Calculated properties

| formula | space group | case | functional | remark | result | observed |
|---|---|---|---|---|---|---|
| Ru(0001) (clean surface) | - | reaction Ru(EtCp)(NC4H4) → Ru(EtCp)* + NC4H4* (Ru(EtCp)(NC4H4) = (ethylcyclopentadienyl)(pyrrolyl)ruthenium) at a full inhibitor layer of bis(dimethylamino)dimethylsilane (bound by SiMe2(NMe2)2 → SiC6H17N2* + ½ H2; 1.9 per nm²), less one molecule per cell,, 1.57 nm² cell, gas at 10 Pa | transition-state theory on r2SCAN+rVV10 | not checked against measurements; an unconfirmed saddle; with estimated vibrations | log10 of the net turnover frequency in s⁻¹ at 150 °C, neglecting competing reactions -3.4; log10 of the net turnover frequency in s⁻¹ at 250 °C, neglecting competing reactions -0.3; log10 of the net turnover frequency in s⁻¹ at 350 °C, neglecting competing reactions 0.8 | - |
| beta-LiAg | #221 | - | GGA-PBEsol | - | lattice parameter along the a axis 3.109 Å | a = 3.174 Å (cubic) |